First-principles data

compound  space group  system  functional  remark  result
NaAu2PSe4  I222  at 1.5 GPa  HISS  -  calculated direct band gap 2.050 eV
Cs2HgPo2  C2/m  -  PBEsol  -  direction-averaged hole mass mh (harmonic mean) 0.509 m_0
NaZr2BiTe2  R-3m  at 4.5 GPa  PBEsol  -  softest optical mode frequency at q = 0 (negative if unstable) 81.13 cm-1
ZrSn3Se8  R-3m  -  rVV10  -  second-order elastic constant C33 37.77 GPa; second-order elastic constant C44 6.19 GPa; highest zone-center phonon frequency of the computed cell 221.0 cm-1; alloy formation enthalpy from the R-3m parent compounds SnSe2 and ZrSe2 40.59 meV/atom; polycrystalline Poisson's ratio ν (Hill average) 0.330
zirconium orthogermanate  Cmmm  uniaxial [100] strain of -2.25%  LDA  -  calculated direct band gap 1.354 eV
BaSnTe2  R-3m  -  PBEsol  doubtful  mean electronic dielectric constant ε∞ 11.68; long-wavelength index of refraction (isotropic average) 3.417
Ti2Ge3C5  R3m  cell parameters taken from Ti2Si3C5  HSE06  -  calculated E_gap 1.40 eV
Ca2SeH2  P-3m1  -  HSE06  -  calculated E_gap 2.31 eV
Nb4Ni  Fmmm  -  HSE06  -  formation energy -0.03 eV/atom
BaBiAsB2O7  R3  -  r²SCAN+D3(BJ)-ATM  -  formation energy -2.25 eV/atom
Hf2V2N3  I4/mmm  -  r²SCAN+rVV10  -  electronic density of states near the Fermi level (within about 0.2 eV) 0.508 states/eV per atom
Hf2N2Se  Immm  -  LC-ωPBE  -  calculated E_gap 8.10 eV
ScAgTe2  P-3m1  -  BEEF-vdW  -  formation energy -0.78 eV/atom
NbRh7  Fm-3m  -  r2SCAN  -  resistivity ρ at 300 K 10.4 micro-ohm cm
eta-AuSn4  Ccce  uniaxial [001] strain of +0.8%  LDA (VWN)  -  electronic density of states near the Fermi level (within about 0.2 eV) 0.453 states/eV per atom
Cs2LiAlCl6  Fm-3m  -  TASK  doubtful  direction-averaged hole mass mh (harmonic mean) 1.728 m_0
LiLa2AuO2Te2  P-4m2  -  r2SCAN  -  atomic volume 21.8 Å³ per atom
SnHgSeTe  P-6m2  -  r²SCAN+rVV10  -  lattice constant a 4.913 Å; lattice parameter c 13.43 Å; crystal density 6.220 g/cm^3; average distance from each atom to its closest neighbor 2.813 Å
paramontroseite vanadium(IV) oxide  Pnma  +2.4% biaxial strain in (010), no Poisson relaxation  optB86b-vdW+SOC  -  electronic density of states near the Fermi level (within about 0.4 eV) 0.537 states/eV per atom; largest local magnetic moment (spin contribution) 1.034 Bohr magnetons; maximum absolute site-resolved orbital moment m_orb 0.026 Bohr magnetons
Ga3BP4  P-4m2  -  PET-MAD-S 1.6+D3(BJ) (machine-learned potential)  -  softest optical mode frequency at q = 0 (negative if unstable) 96.63 cm-1
MgSc2In  Cmcm  -  r2SCAN  -  formation energy -0.38 eV/atom
YGaSi2  P4/mmm  -  PBEsol  -  softest optical mode frequency at q = 0 (negative if unstable) -88.50 cm-1
TiGeSi  C2/m  cell parameters taken from MoGeSi  r2SCAN  -  electronic density of states near the Fermi level (within about 0.2 eV) 0.769 states/eV per atom; direction-averaged ρλ 7.850 10⁻¹⁶ Ω m²
CsIn2NbTe4  I-42m  -  PBEsol  doubtful  static dielectric constant κ 22.1